hexagonal Zr6CuTe2 (P-62m, No. 189) by GGA-PBEsol => elastic constant C33 177.9 GPa, elastic constant C44 67.83 GPa, Poisson's ratio (Hill average) 0.287, longitudinal speed of sound in a polycrystal 5.167 km/s, transverse speed of sound in a polycrystal 2.824 km/s, elastic Debye temperature 340.8 K
rhombohedral Sc4Sb3AsO12 (R3m, No. 160) by GGA-PBEsol => elastic constant C33 100.3 GPa, elastic constant C44 22.90 GPa, highest zone-centre vibration of the computed cell 724.9 cm⁻¹, energy of mixing from ScAsO3 and ScSbO3 in the R3m structure 2.061 meV/atom, Poisson's ratio (Hill average) 0.330, longitudinal speed of sound in a polycrystal 5.307 km/s
tetragonal Ru6RhAl7 (P4/mmm, No. 123) by HISS => elastic constant C33 411.0 GPa, elastic constant C44 136.0 GPa, Poisson's ratio (Hill average) 0.257
hexagonal Mg4IrPdGe2 (P-6m2, No. 187) by HSE03 => elastic constant C33 147.8 GPa, elastic constant C44 54.31 GPa, Poisson's ratio (Hill average) 0.249
trigonal CsSnSbBr6 (P312, No. 149) by r²SCAN => elastic constant C33 9.12 GPa, elastic constant C44 4.75 GPa, Poisson's ratio (Hill average) 0.404, longitudinal speed of sound in a polycrystal 1.910 km/s, transverse speed of sound in a polycrystal 0.766 km/s, elastic Debye temperature 73.27 K
hexagonal Hf6VAs2 (P-62m, No. 189) by GGA-PBEsol => elastic constant C33 173.2 GPa, elastic constant C44 94.67 GPa, Poisson's ratio (Hill average) 0.300, longitudinal speed of sound in a polycrystal 4.183 km/s, transverse speed of sound in a polycrystal 2.238 km/s, elastic Debye temperature 280.3 K
tetragonal Hf4ZrRh (P4/mmm, No. 123) by GGA-PBEsol => elastic constant C33 143.9 GPa, elastic constant C44 68.32 GPa, Poisson's ratio (Hill average) 0.322, longitudinal speed of sound in a polycrystal 3.937 km/s, transverse speed of sound in a polycrystal 2.018 km/s, elastic Debye temperature 247.4 K
tetragonal Ba2AuSb (P4/mmm, No. 123) by HSE => elastic constant C33 60.63 GPa, elastic constant C44 16.07 GPa, Poisson's ratio (Hill average) 0.260
rhombohedral Ga7As5Sb2 (R3m, No. 160) by GGA-PBEsol => elastic constant C33 127.3 GPa, elastic constant C44 33.62 GPa, Poisson's ratio (Hill average) 0.255, Vickers hardness (empirical estimate) 5.512 GPa
tetragonal WMo4Si3 (I4/mcm, No. 140) by GGA-PBEsol => elastic constant C33 438.7 GPa, elastic constant C44 110.5 GPa, Poisson's ratio (Hill average) 0.285, longitudinal speed of sound in a polycrystal 6.752 km/s, transverse speed of sound in a polycrystal 3.703 km/s, elastic Debye temperature 508.6 K
rhombohedral La2Sc3 (R-3m, No. 166) by GGA-PBEsol => elastic constant C33 83.50 GPa, elastic constant C44 28.66 GPa, Poisson's ratio (Hill average) 0.229, longitudinal speed of sound in a polycrystal 3.945 km/s, transverse speed of sound in a polycrystal 2.338 km/s, elastic Debye temperature 256.4 K
trigonal SrMgAu2Ge2 (P-3m1, No. 164) by GGA-PBEsol => elastic constant C33 86.26 GPa, elastic constant C44 27.17 GPa, Poisson's ratio (Hill average) 0.288, longitudinal speed of sound in a polycrystal 3.704 km/s, transverse speed of sound in a polycrystal 2.021 km/s, elastic Debye temperature 244.5 K